compound & symmetry & case & theory & computed E$_{gap}$ [eV] \\
\hline
Sc3Ga2Al2N7 & R-3m & - & HSE06 & 1.50 \\
ScInSb2S6 & R3m & +1.5% biaxial strain in the (0001) plane & rMS-RPBEl & 0.80 \\
Ta$_{4}$W & R$\bar{3}$m & in the V$_{4}$W lattice & HSE06 & 0.00 \\
InGa2BAs4 & R3m & -0.8% biaxial strain in the (0001) plane & optB86b-vdW & 0.00 \\